At the HSEsol level, a (0001)-oriented film of Hf$_{2}$Se (about 12 Å thick) (remark: doubtful: this k-mesh is coarse for a metal) shows a WF of 4.28 eV.
At the HSE06 level, NbNi$_{2}$Al$_{3}$ (110) (P4/mmm, No. 123) (4.0 Å film) shows a WF of 4.41 eV.
At the vdW-DF-C09 level, RuCuAl$_{2}$ (110) (Fm$\bar{3}$m, No. 225) (10.5 Å film) shows a WF of 4.67 eV.
At the r²SCAN level, CaLa$_{2}$Zn (110) (P4mm, No. 99) (10.3 Å film) shows a WF of 2.80 eV.
According to HSE06, CaAg$_{2}$ZnF$_{8}$ (010) (C2/m, No. 12) (10.3 Å film) has a WF of 7.68 eV.
At the optB88-vdW level, CrRh$_{5}$ (10$\bar{1}$0) (P$\bar{6}$2m, No. 189) (16.0 Å film) shows a WF of 4.48 eV.
According to PBEsol, BaMgAu$_{2}$ (11$\bar{2}$0) (R$\bar{3}$m, No. 166) (14.1 Å film) has a WF of 3.23 eV.
At the r²SCAN level, the (11-20) surface of Mg4Ag3Sn (R-3m) (4.7 Å film) shows a WF of 3.96 eV.
At the HSE06 level, Hf$_{2}$NiP (010) (P2$_{1}$/m, No. 11) (7.1 Å film) shows a WF of 3.66 eV.
At the HSE06 level, a (010) film of PdNi2P (about 8 Å thick (on the ordered crystal's own axes), with Li for the outermost Pd) shows a WF of 3.40 eV.
According to HSE06, BaAu$_{3}$Si (100) (I4mm, No. 107) (7.0 Å film) has a WF of 3.48 eV.
At the HSE06 level, TaNiGa (10$\bar{1}$0) (P$\bar{6}$2m, No. 189) (10.9 Å film) shows a WF of 4.30 eV.
According to PBEsol, Au$_{8}$Sn (001) (I4/mmm, No. 139) (8.2 Å film) has a WF of 5.02 eV.
At the HISS level, the (110) surface of SrY4In5 (P4/mmm) (8.0 Å film) shows a WF of 3.75 eV.
According to r2SCAN+D3(BJ)-ATM, a nanosheet of Hf$_{3}$PtS$_{4}$Te$_{4}$ (P2/m, No. 10) (2 layers) has a WF of 4.99 eV.
According to HSE06, Ni$_{4}$Au$_{3}$ (100) (I4/mmm, No. 139) (5.5 Å film) (remark: doubtful) has a WF of 4.62 eV.